[r2SCAN+rVV10//rev-vdW-DF2] N(CH3)2 adsorbed on Co/Si-terminated CoSi(100), simulation cell of 1.17 nm² in the surface plane (remark: not checked against measurements; the slab's lower magnetic state isn't used): mean formation energy per adsorbate (6.0 per nm², against CH4(g), NH3(g) and H2(g)) = 1.79 eV
[r2SCAN] wurtzite gallium(III) nitride (space group P6_3mc), Ir at an interstitial site (Ir_i), total magnetization (μB): 0 for q = +3, 1 for q = +2, metastable minimum for q = +2 (remark: one charge is never the lowest (negative U); such values missed their lab check): relaxation energy (charge +3, from the geometry of charge +2) = 1.04 eV, Huang Rhys factor (charge +3, from the geometry of charge +2) = 32, effective phonon energy (charge +3, along the +3/+2 configuration coordinate) = 30 meV, relaxation energy (charge +2, from the geometry of charge +3) = 0.92 eV, Huang Rhys factor (charge +2, from the geometry of charge +3) = 31, effective phonon energy (charge +2, along the +3/+2 configuration coordinate) = 26 meV